{"compound": "2H-MoS2", "space_group": "P63/mmc", "system": "Na on Mo's site", "method": "r2SCAN+rVV10 with HSE06 band edges", "remark": "a charge may not be stable; a lower state may be missing; a further charge may be stable", "lowest stable charge state [e]": -3}
{"compound": "HfZrO4", "space_group": "No. 65", "system": "erbium on the hafnium site (ErHf)", "method": "HSE", "remark": "a lower state may be missing; a further charge may be stable; not checked against measurements", "lowest stable charge state [e]": -1}
{"compound": "anatase TiO2", "space_group": "I41/amd", "system": "Rh on Ti's site", "method": "r2SCAN with HSE06 band edges", "lowest stable charge state [e]": -1}
{"compound": "α-GeSe", "space_group": "No. 62", "system": "titanium on the germanium site (TiGe)", "method": "HSE", "remark": "a charge may not be stable; a further charge may be stable; this method missed its lab check", "lowest stable charge state [e]": -2}
{"compound": "YAl3N4", "space_group": "No. 8", "system": "chromium on the aluminum site (CrAl), an ordered alloy, on the 2a site with 4 N neighbours at a mean 1.95 Å", "method": "DD-RSH-CAM", "remark": "this method missed its lab check", "lowest stable charge state [e]": -1}
{"compound": "CdI2-type HfS2", "system": "chlorine at an interstitial site (Cl_i)", "method": "DD-RSH-CAM", "remark": "a lower state may be missing; this method missed its lab check", "lowest stable charge state [e]": -1}
{"compound": "ScAl7N8", "space_group": "No. 8", "system": "chromium at an interstitial site (Cr_i), an ordered alloy", "method": "r2SCAN with HSE06 band edges", "remark": "a lower state may be missing", "lowest stable charge state [e]": -1}
{"compound": "InN", "system": "ruthenium on the indium site (RuIn)", "method": "r2SCAN with HSE06 band edges", "remark": "a lower state may be missing; a further charge may be stable; this method missed its lab check", "lowest stable charge state [e]": 1}
{"compound": "GaSb", "system": "molybdenum at an interstitial site (Mo_i)", "method": "HSE", "remark": "a lower state may be missing; this method missed its lab check", "lowest stable charge state [e]": 0.00}
{"compound": "Pb2ZrTiO6", "space_group": "No. 160", "system": "hydrogen on the oxygen site (HO), on the 9b site with 1 Ti + 1 Zr neighbours at a mean 2.05 Å", "method": "HSE", "remark": "the carriers may be the host's own; a charge may not be stable; this method missed its lab check", "lowest stable charge state [e]": -1}
{"compound": "ZrO2", "space_group": "Pca21", "system": "interstitial Ar", "method": "HSE", "remark": "the carriers may be the host's own; a lower state may be missing; a further charge may be stable; this method missed its lab check", "lowest stable charge state [e]": -2}
{"compound": "wurtzite CdS", "space_group": "P63mc", "system": "As on S's site", "method": "HSE", "remark": "a further charge may be stable; not checked against measurements", "lowest stable charge state [e]": -1}
{"compound": "4H-SiC", "space_group": "No. 186", "system": "zirconium on the carbon site (ZrC), on the 2a site with 4 Si neighbours at a mean 1.89 Å", "method": "HSE", "lowest stable charge state [e]": -1}
{"compound": "rhombohedral YOF", "system": "tantalum on the yttrium site (TaY)", "method": "DD-RSH-CAM", "remark": "the carriers may be the host's own; a charge may not be stable", "lowest stable charge state [e]": -3}
{"compound": "Si2ON2", "space_group": "No. 36", "system": "zinc at an interstitial site (Zn_i)", "method": "DD-RSH-CAM", "remark": "a lower state may be missing; a charge may not be stable; a further charge may be stable; the carriers may be the host's own; this method missed its lab check", "lowest stable charge state [e]": -4}
{"compound": "rutile MgF2", "space_group": "No. 136", "system": "oxygen at an interstitial site (O_i)", "method": "DD-RSH-CAM", "remark": "a lower state may be missing; the guest may have taken a host atom's site; this method missed its lab check", "lowest stable charge state [e]": -2}